HSE06 run on AgBC4N4 (P-43m), +1.5% uniaxial strain along [111] finished: calculated smallest direct gap = 6.084 eV
PBEsol run on CaPdAl6 intermetallic (P4/mmm), -1.6% biaxial strain in the (001) plane (remark: without LO-TO splitting) finished: top optical phonon = 402 cm-1